First-principles data

crystal	system	method	remark	result
clean monoclinic HfO$_{2}$($\bar{1}$11) surface	ligand transfer O* + WOF4 → O-WOF3* + F*, which hands F to a top Hf atom (originally bonded to 6 O), lateral cell area of 1.31 nm²	r2SCAN+rVV10	not checked against measurements	adsorption energy before reaction (negative if bound) -3.34 eV; reaction energy (from the separated reactants to the product) -3.07 eV
ZrSiO$_{4}$ in non-crystalline form	one H2O molecule, lowest-energy site in one cell, centered 2.28 Å from the nearest atom of the pristine glass, shortest contact H–O 1.59 Å	r2SCAN+rVV10	not checked against measurements; a learned potential made the glass; bonds of the glass change; for the intact gas, which may also react with the glass	solution energy (from the free gas, negative if bound) -1.15 eV; zero-point correction to the solution energy 0.13 eV